{"compound": "amorphous In-Ga oxide (In:Ga = 2:1)", "system": "O atom (neighbours Ga at 1.89 Å (which has 4 O), Ga at 1.95 Å (5 O), In at 2.11 Å (6 O)), defect-free, quenched sample 8, 1 eV broadening, energy scale calibrated to ZnO's measured peak", "method": "r²SCAN with half a core hole", "remark": "not checked against measurements; a learned potential made the glass", "absolute height of the 1st of 2 peaks in the oxygen K-edge absorption spectrum [Mb]": 1.30, "oxygen K-edge photoabsorption cross section at peak 2 of 2 [Mb]": 0.44}
{"compound": "amorphous In2O3", "system": "O atom (neighbours In at 2.10 Å (which has 5 O), In at 2.20 Å (5 O), In at 2.22 Å (6 O), In at 2.23 Å (6 O)), defect-free, quenched sample 7, 1 eV broadening, energy scale calibrated to ZnO's measured peak", "method": "r²SCAN with a full core hole", "remark": "not checked against measurements; a learned potential made the glass", "absolute height of the 1st of 4 peaks in the oxygen K-edge absorption spectrum [Mb]": 0.90, "oxygen K-edge photoabsorption cross section at peak 2 of 4 [Mb]": 1.00, "oxygen K-edge X-ray absorption cross section at peak 3 of 4 [Mb]": 0.48, "O K-edge absorption cross section at the 4th of 4 peaks [Mb]": 0.37}
{"compound": "a-InGaZnO (In:Ga:Zn = 1:3:6)", "system": "mean spectrum of 8 random O atoms, quenched structure 6, no defects, broadening of 1 eV, energy axis shifted so the ZnO peak matches experiment", "method": "r²SCAN with half a core hole", "remark": "not checked against measurements; a learned potential made the glass", "O K-edge peak absorption cross section (single peak) [Mb]": 1.10}
{"compound": "a-InGaZnO (In:Ga:Zn = 1:4:1)", "system": "O atom (neighbours Ga at 1.80 Å (which has 4 O), Ga at 1.85 Å (4 O), Ga at 1.93 Å (5 O)), quenched structure 7, no defects, broadening of 1 eV, energy axis shifted so the ZnO peak matches experiment", "method": "r²SCAN with a full core hole", "remark": "not checked against measurements; a learned potential made the glass", "absolute height of the 1st of 2 peaks in the oxygen K-edge absorption spectrum [Mb]": 1.36, "oxygen K-edge photoabsorption cross section at peak 2 of 2 [Mb]": 0.49}
{"compound": "amorphous InGaZnO4 quenched at 3 K/ps", "system": "O atom (neighbours Ga at 1.89 Å (which has 5 O), Zn at 1.95 Å (4 O), In at 2.16 Å (6 O)), quenched structure 8, no defects, broadening of 1 eV, energy axis shifted so the ZnO peak matches experiment", "method": "LAK with a full core hole on r²SCAN geometries", "remark": "not checked against measurements; a learned potential made the glass", "absolute height of the 1st of 3 peaks in the oxygen K-edge absorption spectrum [Mb]": 0.94, "oxygen K-edge photoabsorption cross section at peak 2 of 3 [Mb]": 0.87, "oxygen K-edge X-ray absorption cross section at peak 3 of 3 [Mb]": 0.39}
{"compound": "a-InGaZnO (In:Ga:Zn = 3:2:1)", "system": "O atom (neighbours Ga at 1.81 Å (which has 4 O), Zn at 1.94 Å (3 O), In at 2.09 Å (5 O); 2.86 Å from the defect) at an O vacancy (charge 0; the missing O was bonded to 1 Ga and 3 Zn; nearest metals Zn at 1.6 Å, Ga at 1.7 Å, Zn at 2.3 Å, Zn at 2.5 Å and In at 3.2 Å), broadening of 1 eV, energy axis shifted so the ZnO peak matches experiment", "method": "LAK with a full core hole on r²SCAN geometries", "remark": "not checked against measurements; a learned potential made the glass", "absolute height of the 1st of 3 peaks in the oxygen K-edge absorption spectrum [Mb]": 1.05, "oxygen K-edge photoabsorption cross section at peak 2 of 3 [Mb]": 0.84, "oxygen K-edge X-ray absorption cross section at peak 3 of 3 [Mb]": 0.43}
{"compound": "amorphous In-Zn oxide (In:Zn = 1:1)", "system": "O atom (neighbours Zn at 1.90 Å (which has 4 O), Zn at 1.97 Å (4 O), Zn at 2.01 Å (4 O), In at 2.07 Å (5 O); 2.3 Å from the defect) at an O vacancy (charge +2; the missing O was bonded to 2 In and 2 Zn; nearest metals In at 2.2 Å, Zn at 2.3 Å, Zn at 2.5 Å, In at 2.7 Å and Zn at 2.9 Å), 1 eV broadening, energy scale calibrated to ZnO's measured peak", "method": "r²SCAN with half a core hole", "remark": "not checked against measurements; a learned potential made the glass; includes a lasting rearrangement of the glass", "absolute height of the 1st of 4 peaks in the oxygen K-edge absorption spectrum [Mb]": 0.88, "oxygen K-edge photoabsorption cross section at peak 2 of 4 [Mb]": 1.11, "oxygen K-edge X-ray absorption cross section at peak 3 of 4 [Mb]": 0.81, "O K-edge absorption cross section at the 4th of 4 peaks [Mb]": 0.46}
{"compound": "a-InGaZnO (In:Ga:Zn = 2:1:2)", "system": "O atom (neighbours In at 2.09 Å (which has 4 O), In at 2.12 Å (5 O), Zn at 2.17 Å (4 O), In at 2.18 Å (5 O); 2.32 Å from the defect) at an O vacancy (charge +2; the missing O was bonded to 2 In, 1 Ga and 1 Zn; nearest metals Ga at 2.1 Å, Zn at 2.4 Å, In at 2.4 Å, In at 2.7 Å and Ga at 3.0 Å), broadening of 1 eV, energy axis shifted so the ZnO peak matches experiment", "method": "LAK with a full core hole on r²SCAN geometries", "remark": "not checked against measurements; a learned potential made the glass; includes a lasting rearrangement of the glass", "absolute height of the 1st of 3 peaks in the oxygen K-edge absorption spectrum [Mb]": 1.06, "oxygen K-edge photoabsorption cross section at peak 2 of 3 [Mb]": 0.64, "oxygen K-edge X-ray absorption cross section at peak 3 of 3 [Mb]": 0.46}
{"compound": "a-In-Zn-O (cation ratio In:Zn = 1:5)", "system": "mean spectrum of 8 random O atoms, quenched structure 6, no defects, broadening of 1 eV, energy axis shifted so the ZnO peak matches experiment", "method": "LAK with a full core hole on r²SCAN geometries", "remark": "not checked against measurements; a learned potential made the glass", "absolute height of the 1st of 2 peaks in the oxygen K-edge absorption spectrum [Mb]": 0.85, "oxygen K-edge photoabsorption cross section at peak 2 of 2 [Mb]": 0.66}
{"compound": "amorphous Ga-Zn oxide (Ga:Zn = 1:1)", "system": "O atom (neighbours Ga at 1.88 Å (which has 4 O), Ga at 1.94 Å (4 O), Zn at 2.11 Å (4 O), Zn at 2.12 Å (4 O)), defect-free, quenched sample 4, 1 eV broadening, energy scale calibrated to ZnO's measured peak", "method": "r²SCAN with a full core hole", "remark": "not checked against measurements; a learned potential made the glass", "absolute height of the 1st of 2 peaks in the oxygen K-edge absorption spectrum [Mb]": 1.31, "oxygen K-edge photoabsorption cross section at peak 2 of 2 [Mb]": 0.58}
{"compound": "a-In-Ga-O (cation ratio In:Ga = 1:5)", "system": "O atom (neighbours Ga at 1.80 Å (which has 4 O), Ga at 1.90 Å (5 O), In at 2.18 Å (6 O)), quenched structure 4, no defects, broadening of 1 eV, energy axis shifted so the ZnO peak matches experiment", "method": "r²SCAN with a full core hole", "remark": "not checked against measurements; a learned potential made the glass", "absolute height of the 1st of 2 peaks in the oxygen K-edge absorption spectrum [Mb]": 1.34, "oxygen K-edge photoabsorption cross section at peak 2 of 2 [Mb]": 0.55}
{"compound": "a-InGaZnO (In:Ga:Zn = 2:3:1)", "system": "O atom (neighbours Ga at 1.89 Å (which has 4 O), Zn at 2.02 Å (4 O), Zn at 2.04 Å (4 O), In at 2.13 Å (5 O); 2.64 Å from the defect) at an O vacancy (charge +2; the missing O was bonded to 2 In and 2 Ga; nearest metals Ga at 2.2 Å, In at 2.4 Å, In at 2.5 Å, Ga at 3.0 Å and Ga at 3.3 Å), broadening of 1 eV, energy axis shifted so the ZnO peak matches experiment", "method": "r²SCAN with half a core hole", "remark": "not checked against measurements; a learned potential made the glass", "absolute height of the 1st of 2 peaks in the oxygen K-edge absorption spectrum [Mb]": 1.44, "oxygen K-edge photoabsorption cross section at peak 2 of 2 [Mb]": 0.46}
{"compound": "a-Ga-Zn-O (cation ratio Ga:Zn = 1:2)", "system": "O atom (of a hydroxyl; neighbours Ga at 2.04 Å (which has 5 O), Zn at 2.08 Å (4 O); H at 0.979 Å; 0.98 Å from the defect) at interstitial H (charge +1; as a hydroxyl; nearest metals Ga at 2.4 Å, Zn at 2.5 Å, Zn at 2.6 Å, Zn at 2.8 Å and Ga at 2.9 Å), broadening of 1 eV, energy axis shifted so the ZnO peak matches experiment", "method": "LAK with a full core hole on r²SCAN geometries", "remark": "not checked against measurements; a learned potential made the glass; includes a lasting rearrangement of the glass", "absolute height of the 1st of 2 peaks in the oxygen K-edge absorption spectrum [Mb]": 1.05, "oxygen K-edge photoabsorption cross section at peak 2 of 2 [Mb]": 1.10}
{"compound": "a-InGaZnO (In:Ga:Zn = 4:2:3)", "system": "O atom (neighbours In at 2.06 Å (which has 5 O), In at 2.17 Å (6 O), Zn at 2.17 Å (5 O), In at 2.18 Å (6 O)), quenched structure 6, no defects, broadening of 1 eV, energy axis shifted so the ZnO peak matches experiment", "method": "LAK with a full core hole on r²SCAN geometries", "remark": "not checked against measurements; a learned potential made the glass", "absolute height of the 1st of 4 peaks in the oxygen K-edge absorption spectrum [Mb]": 1.10, "oxygen K-edge photoabsorption cross section at peak 2 of 4 [Mb]": 0.62, "oxygen K-edge X-ray absorption cross section at peak 3 of 4 [Mb]": 0.62, "O K-edge absorption cross section at the 4th of 4 peaks [Mb]": 0.58}
{"compound": "a-In-Zn-O (cation ratio In:Zn = 5:1)", "system": "mean spectrum of 8 random O atoms, quenched structure 4, no defects, broadening of 1 eV, energy axis shifted so the ZnO peak matches experiment", "method": "LAK with a full core hole on r²SCAN geometries", "remark": "not checked against measurements; a learned potential made the glass", "absolute height of the 1st of 2 peaks in the oxygen K-edge absorption spectrum [Mb]": 0.98, "oxygen K-edge photoabsorption cross section at peak 2 of 2 [Mb]": 0.66}
{"compound": "amorphous In-Ga-Zn oxide (In:Ga:Zn = 10:1:1)", "system": "O atom (neighbours Ga at 1.89 Å (which has 4 O), In at 2.19 Å (5 O), In at 2.20 Å (5 O), In at 2.51 Å (6 O)), defect-free, quenched sample 5, 1 eV broadening, energy scale calibrated to ZnO's measured peak", "method": "LAK with a full core hole on r²SCAN geometries", "remark": "not checked against measurements; a learned potential made the glass", "absolute height of the 1st of 3 peaks in the oxygen K-edge absorption spectrum [Mb]": 0.88, "oxygen K-edge photoabsorption cross section at peak 2 of 3 [Mb]": 1.01, "oxygen K-edge X-ray absorption cross section at peak 3 of 3 [Mb]": 0.35}